DFT results

The Ni(Ga) defect in CuAu-ordered GaAlAs2 (space group P-4m2) (ordered alloy) was studied in DFT (r2SCAN), where its number of unpaired electrons per defect of charge 0 equals 3, its number of unpaired electrons per defect of charge -1 equals 2, its number of unpaired electrons per defect of charge -2 equals 1, its Ni local moment for q = 0 (PAW sphere) equals 1.29 Bohr magnetons, its Ni local moment for q = -1 (PAW sphere) equals 1.19 Bohr magnetons and its Ni local moment for q = -2 (PAW sphere) equals 0.76 Bohr magnetons. the transition state of the gas-phase ligand exchange SiHCl3 + In(CH3)3 → SiCl3CH3 + InH(CH3)2 (singlet path) was studied in ωB97X-D3(BJ), where its magnitude of ν_imag equals 189 cm-1, its length of the additional Si-In bond between the two reactants equals 2.86 Å, its Si-In Mayer bond order (extra bond between the reactants) equals 0.21 and its Σq_Hirshfeld (atoms of reactant 1) equals -0.16 e. initially clean amorphous InGaZnO4 after adsorption of 7.7 HCl/nm² (1.16 nm² slab cell) was studied in r²SCAN+rVV10 (remark: a rebuilt layer, which a real surface needn't reach; from a provisional projection; one patch of a glass that a learned potential made), where its ICOHP(Cl-Zn), mean for added Cl bonded to 2 Zn equals -1.66 eV and its ⟨ICOBI⟩(Cl–Zn), added Cl, CN_Zn = 2 equals 0.25. Within ωB97M-V//ωB97X-D3(BJ), the gas-phase oxidative addition IrCl(CO)2 + CH3CH2I → Ir(C2H5)ClI(CO)2 (remark: this method missed its lab check on transition metals' reaction enthalpies) is found to have a ΔH_rxn at 298 K of -119.5 kJ mol⁻¹, a ΔrG(100 °C, 1 bar) of -53.1 kJ mol⁻¹, a ΔrG(200 °C, 1 bar) of -34.8 kJ mol⁻¹, a ΔrG(300 °C, 1 bar) of -16.6 kJ mol⁻¹ and a ΔrG(400 °C, 1 bar) of 1.5 kJ mol⁻¹.